N dangling bond backed by two Si and one Ga, with the N replaced by Se, near the Si3N4/polar GaN interfaces, 1.4 Å deep in a-Si3N4 on Ga-face GaN (0001), interface 1
functional: DFT-r2SCAN
remark: one site in one model; shallow levels aren't counted
charge state stable throughout the band gap of GaN: 0.00 e

Ga_Al defect near the Al2O3-on-GaN(0001) interface, 4.9 Å inside the a-Al2O3 layer, measured from interface 2 with the N-face (000-1) of GaN, site bonded to 5 O atoms
functional: HISS
remark: one site in one model; shallow levels aren't counted
charge state stable throughout the band gap of GaN: 0.00 e